{"formula": "wurtzite GaN", "sg": "P63mc", "case": "Sc on Ga's site next to interstitial H, net spin 1 μB at charge 0 and 0 μB at charge -1", "xc": "r2SCAN + one-dimensional multiphonon theory with HSE06 coupling", "remark": "one charge is never the lowest (negative U); the pair isn't bound at some charges; such values missed their lab check badly, and real capture can be far faster", "direct multiphonon capture cross-section at 300 K (electron capture at charge 0) [cm²]": 1.6e-14}
{"formula": "Ga1 In1 O4 Zn1", "sg": "P2/m", "case": "Rh_Ga center, ordered cation arrangement, net magnetization 2 μB (q = 0), 1 μB (q = -1)", "xc": "HISS + one-dimensional multiphonon theory with HSE06 coupling", "remark": "other routes probably dominate; such values missed their lab check badly, and real capture can be far faster", "direct multiphonon capture cross-section at 300 K (electron capture at charge 0) [cm²]": 5.8e-18}
{"formula": "diamond cubic Si", "case": "Ir_i center, total magnetic moment 1 μB for q = 0 and 0 μB for q = -1", "xc": "DD-r2SCAN + one-dimensional multiphonon theory with HSE06 coupling", "remark": "such values missed their lab check badly, and real capture can be far faster", "direct multiphonon capture cross-section at 300 K (electron capture at charge 0) [cm²]": 1.4e-19}
{"formula": "alpha-Al2O3", "case": "Pd_Al center, total magnetic moment 1 μB for q = 0 and 2 μB for q = -1", "xc": "HISS + one-dimensional multiphonon theory with HSE06 coupling", "remark": "from an extrapolated curve; other routes probably dominate; such values missed their lab check badly, and real capture can be far faster", "direct multiphonon capture cross-section at 300 K (hole capture at charge -1) [cm²]": 1.1e-23}
{"formula": "beta-Si3N4", "sg": "P63/m", "case": "Cd on Si's site, net spin 1 μB at charge +1 and 2 μB at charge 0", "xc": "HSE06 + one-dimensional multiphonon theory", "remark": "the spin is unsure; a lower electronic state was found; one vibration describes it poorly; such values missed their lab check badly, and real capture can be far faster", "direct multiphonon capture cross-section at 300 K (hole capture at charge 0) [cm²]": 4.1e-18, "direct multiphonon capture cross-section at 150 K (hole capture at charge 0) [cm²]": 3.7e-20, "direct multiphonon capture cross-section at 450 K (hole capture at charge 0) [cm²]": 1.8e-17, "direct multiphonon capture coefficient at 300 K (hole capture at charge 0) [cm³/s]": 4.8e-11, "activation energy of the capture cross-section near 300 K (hole capture at charge 0) [eV]": 0.12}
{"formula": "4H-SiC", "sg": "P63mc", "case": "Cd on Si's site, on the hexagonal site of Si, net spin 3 μB at charge +1 and 2 μB at charge 0", "xc": "DD-r2SCAN + one-dimensional multiphonon theory with HSE06 coupling", "remark": "other routes probably dominate; depends on where the coupling is taken; such values missed their lab check badly, and real capture can be far faster", "direct multiphonon capture cross-section at 300 K (hole capture at charge 0) [cm²]": 2.5e-18}
{"formula": "monoclinic HfO2", "sg": "P21/c", "case": "Ag on Hf's site, net spin 1 μB at charge +2 and 0 μB at charge +1, in a metastable form at charge +1", "xc": "HSE06 + one-dimensional multiphonon theory", "remark": "the host also self-traps holes; such values missed their lab check badly, and real capture can be far faster", "direct multiphonon capture cross-section at 300 K (hole capture at charge +1) [cm²]": 1.2e-20, "direct multiphonon capture cross-section at 150 K (hole capture at charge +1) [cm²]": 8.8e-23, "direct multiphonon capture cross-section at 450 K (hole capture at charge +1) [cm²]": 1.2e-19, "direct multiphonon capture coefficient at 300 K (hole capture at charge +1) [cm³/s]": 8.2e-14, "activation energy of the capture cross-section near 300 K (hole capture at charge +1) [eV]": 0.16}
{"formula": "monoclinic ZrO2", "sg": "P21/c", "case": "interstitial F, net spin 1 μB at charge 0 and 0 μB at charge -1, in a metastable form at charge -1", "xc": "r2SCAN + one-dimensional multiphonon theory with HSE06 coupling", "remark": "from an extrapolated curve; such values missed their lab check badly, and real capture can be far faster", "direct multiphonon capture cross-section at 300 K (electron capture at charge 0) [cm²]": 1.4e-19}
{"formula": "2H-AlN", "case": "N_Al center, total magnetic moment 0 μB for q = +2 and 1 μB for q = +1", "xc": "HISS + one-dimensional multiphonon theory with HSE06 coupling", "remark": "a lower electronic state was found; the carrier changes its orbital on the way; such values missed their lab check badly, and real capture can be far faster", "direct multiphonon capture cross-section at 300 K (hole capture at charge +1) [cm²]": 2.4e-18}
{"formula": "beta-Ga2O3", "sg": "C2/m", "case": "Te on O's site, on the O site with 3 Ga neighbours at a mean 1.91 Å, net spin 1 μB at charge +1 and 0 μB at charge 0", "xc": "r2SCAN + one-dimensional multiphonon theory with HSE06 coupling", "remark": "one charge is never the lowest (negative U); other routes probably dominate; depends on where the coupling is taken; such values missed their lab check badly, and real capture can be far faster", "direct multiphonon capture cross-section at 300 K (electron capture at charge +1) [cm²]": 4.6e-16}
{"formula": "zinc-blende Si0.5Ge0.5", "case": "(Ga_Si–Vac_Si) defect complex, atomically ordered alloy, net magnetization 1 μB/cell (q = -2), 0 μB/cell (q = -3)", "xc": "HISS + one-dimensional multiphonon theory with HSE06 coupling", "remark": "the same atoms are lower as another defect; the pair isn't bound at some charges; such values missed their lab check badly, and real capture can be far faster", "direct multiphonon capture cross-section at 300 K (electron capture at charge -2) [cm²]": 1.8e-18}